Simulation summary

Na3AlF6 (P21/c) by r2SCAN meta-GGA => net spin moment 0.0 μB per atom